DFT results

Task: estimate the EAM (force field) result for CoPd₄Ni₈ (C2/m).
Answer: B0 152 GPa